First-principles data

At the rev-vdW-DF2 level, HCl* ⟶ Cl* + H* at the Si-terminated RhSi(011) surface (MnP structure, lattice constants b < a < c) shows a d(Cl–H) at the transition state for the bond being cleaved of 1.41 Å, an imaginary frequency of the transition state (magnitude, rigid slab) of 112 cm^-1, a q_Bader(ads) at the TS of -0.12 e and a zero-point vibrational energy correction to the forward reaction barrier of -0.04 eV.
According to scalar-relativistic r2SCAN, the isolated neutral Zr–Mo diatomic system (lowest state identified, negative values mean the molybdenum end is negative) has a μ at 0.3 Å separation of -1.08 D, a μ at 0.35 Å separation of 1.09 D, a μ at 0.4 Å separation of 0.77 D, a μ at 0.45 Å separation of 0.33 D, a μ at 0.5 Å separation of 0.26 D and a μ at 0.6 Å separation of 0.46 D.
According to LAK on r2SCAN geometries, an O atom (bonded to 3 In and 1 Ga at 2.18 to 2.21 Å) in amorphous 4:1:1 indium-gallium-zinc oxide (defect-free quenched configuration #1) (remark: such values missed their lab check; a learned potential made the glass) has a ¹⁷O quadrupole coupling C_Q (eQV_zz/h) of 2.75 MHz.
At the rev-vdW-DF2//r2SCAN+rVV10 level, the reaction [C3H7O]* + Ru(EtCp)2 → EtCp* + [C3H7O]Ru(EtCp) (Ru(EtCp)2 = bis(ethylcyclopentadienyl)ruthenium) at a full inhibitor layer of isopropanol (bound by iPrOH → C3H7O* + ½ H2; 3.8 per nm²) on clean Ru(0001) (lateral cell area: 1.57 nm²) (remark: not checked against measurements; from a constrained structure, not a true saddle; the products lie above the transition state; the top may be a constrained point on the way into the layer) shows a TS energy relative to separated reactants of 1.83 eV.
At the ωB97M-V//ωB97X-D3(BJ) level, the gas-phase dissociative ionization e⁻ + GaMe2(NH3) → GaMe2⁺ + NH3 + 2 e⁻ (remark: not checked against measurements) shows a reaction threshold energy from thermochemistry at 0 K of 6.41 eV.
According to RPBE on rescaled r2SCAN geometries, an unsupported 1.94-nm-thick nanosheet with (100) faces, made of cubic Al1 Rh1 in Pm-3m (13-layer slab, Al-terminated on both sides) (remark: not checked against measurements) has a per-atom excess energy E_exc vs. bulk (0 K, extra atoms vs. Al metal) of 0.131 eV/atom and a surface energy per nominal area at 0 K (excess atoms referenced to Al metal) of 1.50 J/m^2.
According to ωB97M-V//ωB97X-D3(BJ), the gas-phase dissociative ionization e⁻ + SiMe2F2 → SiMeF2⁺ + CH3 + 2 e⁻ (remark: not checked against measurements) has a reaction threshold energy from thermochemistry at 0 K of 11.78 eV.
According to a collision-limit estimate on PBE0-D3(BJ), the gas-phase reaction BiMe2(OMe) → BiMe2 + OMe (remark: not checked against measurements) has a log10 of an upper bound on the high-pressure rate constant in s⁻¹ at 200 °C of -7.4, a log10 of an upper bound on the high-pressure rate constant in s⁻¹ at 300 °C of -2.9 and a log10 of an upper bound on the high-pressure rate constant in s⁻¹ at 400 °C of 0.3.
According to ωB97M-V//ωB97X-D3(BJ), the gas-phase dissociation Ta(NtBu)Cl⁺ → TaCl⁺ + NtBu (remark: not checked against measurements) has an E_diss at 0 K of 6.40 eV.
At the LC-ωPBE-D3(BJ)/SMD//B3LYP-D4 level, neutral hydrolysis of the Si–C bond of the SiC or SiCO model cluster Si(OH)3-CH2SiH3 in water (1 further explicit water, in pure water, an alternative to the lowest path found, dissociative path) (remark: this method missed its lab check; rough, as a constrained structure stands in for a saddle) shows a Gibbs free energy barrier at 25 °C (largest rise from the reactants or any preceding minimum) of 213.7 kJ/mol.
At the PBEsol on HSE06 geometries level, interstitial Fe in α-Al2O3 in R-3c (charge 0, spin 1, about S6 symmetry, nucleus: Fe with 2 Al at 2.13 Å and 6 O at 2.13 Å, part of the defect and with the most spin) shows a Voronoi atomic spin population ρ of 1.881 electrons.
At the r2SCAN+rVV10 level, Ru_3 on α-cristobalite SiO2(101) with 4.9 F/nm² (most stable cluster geometry obtained, surface reaction not included) (remark: this method missed its lab check; rests on an intact structure that is metastable against reacting with the surface) shows an island binding energy per atom with respect to well-separated adatoms (> 0 if bound) of 2.09 eV, an energy cost of splitting off one atom as an isolated adatom of 4.02 eV, a formation energy per atom relative to the bulk metal of 4.06 eV and an Eb = (E_slab + n E_atom − E_cluster/slab)/n of 2.61 eV.